{"compound": "Ca2LaYGa4Si2Ge2", "space_group": "C2/m", "method": "r2SCAN meta-GGA", "average volume per atom [Å³/atom]": 22}
{"compound": "Zr6CoSe2", "space_group": "P31m", "system": "neutral Se vacancy, 27-atom cell", "method": "DFT (PBEsol)", "density of states within about 0.4 eV of the Fermi energy [states/eV per atom]": 0.902}
{"compound": "Sc10Ag8TlCd", "space_group": "I4/mmm", "method": "vdW-DF2", "formation enthalpy [eV atom⁻¹]": -0.3}
{"compound": "SbP3", "space_group": "R3m", "method": "DFT-LDA", "density of states within about 0.4 eV of the Fermi energy [states/eV per atom]": 0.214}
{"compound": "SrCuTeF", "space_group": "P4/nmm", "method": "HSE06 hybrid DFT", "calculated widest band gap in the vicinity of the Fermi level [eV]": 2.601, "calculated energy of the lowest unoccupied state relative to the highest occupied state [eV]": 2.601}
{"compound": "Sc4Sn3", "space_group": "I-43d", "method": "r2SCAN meta-GGA", "unit cell dimension a [angstrom]": 8.757}
{"compound": "Nb3Ru4Cu", "space_group": "I4/mmm", "system": "Cu(Nb) (q = 0) center (14-fold site), supercell of 32 atoms", "method": "GAM", "density of states within about 0.4 eV of the Fermi energy [states/eV per atom]": 0.516}
{"compound": "MnRe3Au4Ga8", "space_group": "Fmm2", "method": "r2SCAN meta-GGA", "calculated energy band gap [eV]": 0.0}
{"compound": "SrMnF6", "space_group": "R-3m", "method": "HSE06 hybrid DFT", "calculated energy band gap [eV]": 5.4}
{"compound": "U2Fe2Sn", "space_group": "P4/mbm", "system": "(1 0 0) surface plane, film 3.6 angstroms in thickness", "method": "DFT (PBEsol)", "remark": "doubtful", "density of states within about 0.2 eV of the Fermi energy [states/eV per atom]": 2.224, "spin polarisation near the Fermi level [%]": 62.53, "maximum site-projected spin moment [μB]": 1.492}
{"compound": "Co5Ga4Al", "space_group": "P4/mmm", "system": "(110) surface, 8.0 Å film", "method": "DFT-LDA", "remark": "doubtful: it includes the strain energy of another functional's geometry", "surface energy [J m-2]": 2.1}
{"compound": "Cd2ZnS3", "space_group": "Pmn21", "method": "HSE03", "calculated direct band gap [eV]": 2.123}
{"compound": "YZnGe", "space_group": "P63/mmc", "method": "BEEF-vdW", "density of states within about 0.4 eV of the Fermi energy [states/eV per atom]": 0.251}
{"compound": "Ca2Au3Sn2", "space_group": "C2/m", "method": "r2SCAN meta-GGA", "unit cell dimension a [angstrom]": 8.318, "unit cell dimension b [angstrom]": 4.803, "lattice parameter c [angstrom]": 16.28}
{"compound": "ZrNiCuZn", "space_group": "F-43m", "system": "Pt(Ni) center, substituted fraction x = 1/8", "method": "r2SCAN+rVV10", "density of states within about 0.4 eV of the Fermi energy [states/eV per atom]": 0.634}
{"compound": "Sc2S", "space_group": "P63/mmc", "system": "(10-10) surface plane, film 14.8 angstroms in thickness", "method": "r2SCAN meta-GGA", "surface energy [J m-2]": 1.4}